tetragonal AgCuHgGeSe4 (I-4) | PET-OMAD-S (machine-learned potential) | elastic constant C44 24.76 GPa | Poisson's ratio (Hill average) 0.368 | longitudinal speed of sound in a polycrystal 3.523 km/s | transverse speed of sound in a polycrystal 1.611 km/s | elastic Debye temperature 186.9 K